Calculated properties

Q: What does r²SCAN give for W$_2$VGeSi$_5$ in I4mm?
A: The near-Fermi-level density of states (DOS, window half-width ≈ 0.2 eV) is 0.252 states/eV per atom.

Q: What does DFT-LDA give for a (11-20) slab of Ir$_2$CaO$_6$ in P-31m (10.5 Å thick film)?
A: The near-Fermi-level density of states (DOS, window half-width ≈ 0.2 eV) is 0.612 states/eV per atom, the spin polarisation of the electronic states near the Fermi level is 19.39 % and the largest local magnetic moment (spin contribution) is 0.672 Bohr magnetons.

Q: What does HSE give for a (100) slab of SnInPd$_2$Sr in P4/nmm (7.0 Å thick film)?
A: The near-Fermi-level density of states (DOS, window half-width ≈ 0.2 eV) is 0.445 states/eV per atom.

Q: What does HSE give for a (110) slab of In$_2$ZnLa$_3$ in P4/mmm (10.6 Å thick film)?
A: The near-Fermi-level density of states (DOS, window half-width ≈ 0.2 eV) is 0.609 states/eV per atom.